{"compound": "NpNi₂Si₂", "space_group": "I4/mmm, #139", "method": "DFT-LDA", "remark": "not the ground state", "magnetic moment [μB/atom]": 0.67}
{"compound": "Ca₄Bi₂O", "space_group": "I4/mmm, #139", "method": "vdW-DF-C09", "volume [Å³/atom]": 25.6}